Simulation summary

Crystal; Space group; System; Theory; Remark; Result
CsTaB2O6; Pmn21; (010) surface, ending in O over Cs and Ta, from the bulk band edges; r2SCAN; -; E_vac − E_VBM 5.9 eV
8H-silicon carbide; -; Co substituting for Si (CoSi), 2b site (1/3, 2/3, 0.12); HSE06; further charges may be stable; photoluminescence linewidth at room temperature for recombination of a valence-band hole with the defect in charge state -1 0.38 eV
Ba3Sc2WO9; P-3m1; (10-11) surface, ending in half a plane of BaO over ScO2, from the bulk band edges; HSE06; -; E_vac − E_CBM 1.7 eV
Al3BC3; P63cm; C on Al's site, site 4b at 1/3 2/3 0.03; r2SCAN with HSE06 band edges; -; "ZPL for capture of a valence-band hole (initial charge state 0) 1.70 eV; relaxation energy for hole capture in charge state 0 0.32 eV; avg. phonon energy (h⁺ capture at q = 0) 90 meV; lower limit of the Huang-Rhys parameter for hole capture at q = 0 3.5; classical nonradiative hole-trapping barrier (defect charge 0 before capture) 1.50 eV; peak emission energy E_em for hole capture at charge 0 (if radiative) 1.38 eV"
BiSn₃Se₆; P2₁/m; (001) surface plane, Se-terminated, with Bi beneath; r2SCAN+rVV10; -; WF 4.5 eV
Cu₂ZnGeSe₂S₂; Pmn2₁; Sb substituting for Ge (SbGe), growth conditions giving the lowest defect formation energy; r2SCAN with HSE06 band edges; -; "charge-state +1 formation energy (E_F at the VB maximum) 0.81 eV; charge-state 0 formation energy (E_F at the VB maximum) 1.42 eV; charge-state -1 formation energy (E_F at the VB maximum) 2.50 eV"
CdGaON; Pca2₁; Si substituting for Ga (SiGa); HSE06; -; "transition level ε(0/+) measured from the VBM 1.63 eV; donor ionization energy (0/+) 0.02 eV"
ordered Mg₀.₅Zn₀.₅Se; Pna2₁; F substituting for Se (FSe), Wyck. 4a, frac. coords. 0.07 0.62 0.37, most defect-favoring growth limit; r2SCAN+rVV10 with HSE06 band edges; -; midgap formation energy 1.30 eV
NaAg₂TcBr₈; P2/m; -; r2SCAN+rVV10; -; cell volume per atom 27 Å^3/atom
BaCaSi; Pnma; (101) surface plane, Ba-terminated, with Si, Ba and Ca beneath; r2SCAN; -; outward relaxation of surface Ba atoms relative to the slab center 0.16 Å
LaCo₄B₄; P4₂/n; (100) surface plane, Co-terminated, with Co and B beneath and, on the other side, La-terminated, with Co beneath; r2SCAN; -; "mean specific surface energy 1.97 J/m2; average isotropic surface stress (positive = tensile) 0.8 N/m"
InGaZnO₄ (IGZO); P2/m; Si–Sn complex (SiGa–SnIn), ordered mixed crystal; HSE06; -; binding energy E_b (energy released on pairing) for (Si(Ga)-Sn(In))²⁺ formed from Si(Ga)⁺ + Sn(In)⁺ -0.38 eV